Computed values

Task: estimate the r2SCAN+rVV10 result for monoclinic AgHgAsTe<sub>3</sub> in Cc.
Answer: energy of formation -0.06 eV per atom

Q: What does r2SCAN+D4 give for monoclinic (POBr<sub>3</sub>)(P<sub>4</sub>O<sub>9</sub>) in Cm?
A: The volume is 18.4 Å³ per atom.